Within r2SCAN+rVV10, C25H25BrO5 (P1) is found to have a shear modulus of 4.0 GPa, a Young's modulus of 10.6 GPa, a Poisson ratio of 0.33, a density of 1.47 g/cm³, a hydrostatic bulk modulus of 9.2 GPa and a universal anisotropy index of 2.4.
Au3 Pd1 Sr2 Zn4 (P-4m2) was studied in r²SCAN (remark: metallic, and in good metals electrons carry most of the heat), where its bulk over shear modulus equals 6.01, its longitudinal sound speed equals 3.21 km/s, its transverse sound speed equals 1.18 km/s, its mean sound speed equals 1.34 km/s, its Debye temperature equals 145 K and its minimum lattice thermal conductivity equals 0.41 W/(m K).
Ba3 Ge1 Se5 (Pnma) was studied in r2SCAN+rVV10 shifted to the HSE06 gap, where its refractive index at 589 nm (along a) equals 2.68, its refractive index at 589 nm (along b) equals 2.54 and its refractive index at 589 nm (along c) equals 2.56.
Within r²SCAN, Au4 Hf3 Sn4 (I-42m) is found to have an electrons per atom (filled shells, Sn 5p) of 3.1 and a band centre from the valence band top (filled shells, Sn 5p) of -2.84 eV.
K2 Mg1 O6 Rh2 (R-3) was studied in r²SCAN, where its plasma frequency equals 0.45 eV, its rms Fermi velocity equals 0.52 ×10⁵ m/s, its resistivity times mean free path equals 144 ×10⁻¹⁶ Ω m², its lowest plasma frequency equals 0.13 eV, its highest plasma frequency equals 0.55 eV and its resistivity times mean free path along best axis equals 101 ×10⁻¹⁶ Ω m².
Within r²SCAN, Sr3LaCu4O8 (Pmc21) is found to have a bulk modulus of 114 GPa.
Within r²SCAN, Ge1 Ni3 S2 Se2 (C2) is found to have a field gradient Vzz (S) of 10.4 ×10²¹ V/m², a field gradient's asymmetry (S) of 0.07, a quadrupole coupling size (S) of 17.5 MHz and a highest NQR line (S) of 8.77 MHz.
Au6In3Al (P21/m) was studied in r²SCAN, where its states at the Fermi level per eV per atom of its element (Au 5d) equals 0.084, its states at the Fermi level per eV per atom of its element (In 5s) equals 0.13, its states at the Fermi level per eV per atom of its element (In 5p) equals 0.36 and its states at the Fermi level per eV per atom of its element (Al 3p) equals 0.37.